Calculated properties

Calculations on a complex of a substitutional Te atom and a substitutional C atom in diamond cubic silicon (No. 227) (charge +1, spin 1/2, about C3v symmetry, nucleus: Si with 4 Si at 2.35 to 2.36 Å, 3.35 Å from the atom with the most spin, mean of 3 alike) with DD-PBE0 on HSE06 geometries (remark: sensitive to the k-mesh; the isotropic part lacks core polarization) yield an isotropic ²⁹Si hyperfine coupling a of -24.8 MHz and an axial ²⁹Si hyperfine coupling b (A∥ = a + 2b) of -4.15 MHz.
With PBEsol on HSE06 geometries, we obtain for Si on C's site next to interstitial O in 4H-SiC (P63mc) (4H polytype, charge -1, spin 1/2, on the hexagonal site of C, about Cs symmetry, nucleus: Si with 3 C at 1.86 to 1.89 Å and 1 Si at 2.22 Å, 2.22 Å from the atom with the most spin) (remark: this charge is never the stable one; the isotropic part lacks core polarization) an isotropic ²⁹Si hyperfine coupling a of -156 MHz and an axial ²⁹Si hyperfine coupling b (A∥ = a + 2b) of -26.7 MHz.